## hexagonal La(OH)3 (space group P63/m), (10-10) surface, ending in O over 2 H
r²SCAN results
outward relaxation of surface O atoms relative to the slab center: -0.01 Å

## Cd4Te3Se (space group R3m), (11-20) surface, ending in Cd4Te3Se over Cd4Te3Se
r2SCAN+rVV10 results
outward relaxation of surface Te atoms relative to the slab center: 0.34 Å
outward relaxation of surface Se atoms relative to the slab center: -0.19 Å